crystal  system  theory  remark  result
surface reaction CH₃NCH₂(ads) + O(ads) → CH₃NCH(ads) + OH(ads) on W(110)  -  RPBE//rev-vdW-DF2  not checked against measurements  surface reaction energy ΔE, each adsorbate in its own cell 0.62 eV
splitting of RhCl(CO)₂* into co-products RhCl(CO)* and CO* on the (111) face of rhodium  -  RPBE//rev-vdW-DF2  this method puts whole depositions too far uphill  surface reaction energy ΔE, each adsorbate in its own cell -0.46 eV
elementary step Co(CH₂CHCH₂)(CO)₃* + * → Co(CO)₃* + CH₂CHCH₂* on Si-terminated CoSi₂(111)  -  optB88-vdW//rev-vdW-DF2  this method puts whole depositions too far uphill; an adsorbed state has a lower form, perhaps behind a barrier  surface reaction energy ΔE, each adsorbate in its own cell -1.43 eV
amorphous SiO₂ with 4.1 OH per 100 Å² of surface  reaction O-H* + Mo(NtBu)2(NMe2)2 → O-Mo(NtBu)2(NMe2)* + HNMe2 (Mo(NtBu)2(NMe2)2 = bis(tert-butylimido)bis(dimethylamido)molybdenum) at a full inhibitor layer of butylphosphonic acid (bound by BuPO3H2 + OH* → PC4H10O3* + H2O; 3.4 per nm²), less one molecule per cell,, supercell area of 1.45 nm²  ωB97M-V//r2SCAN+rVV10  not checked against measurements; one patch of a glass that a learned potential made; the slab has a lower form  ΔE_rxn (separated reactants → adsorbed products) -0.68 eV; ΔE, separated reactants → separated products 0.61 eV